Ag₃Zn₃Pt₂La₄ (space group Fmm2, No. 42) | PET-OMAD-S (machine-learned potential) (remark: doubtful: it relaxed to a cell whose proportions differ from the given one's by over 8%) | formation energy: -0.6 eV/atom
KBSiS4 (space group I-4) | GGA-PBEsol | formation energy: -0.7 eV/atom
Mg3RuNi2In3 (space group P-62m) | r2SCAN+rVV10 | formation energy: 0.0 eV/atom
Be₄Mg₂S₃Se₃ (space group P3m1, No. 156) | PET-MAD-S 1.6 (machine-learned potential) | formation energy: -1.2 eV/atom